DFT results

PET-OMat-S (machine-learned potential) run on BiCu2Ag (F-43m, No. 216) finished: E_form = 0.3 eV/atom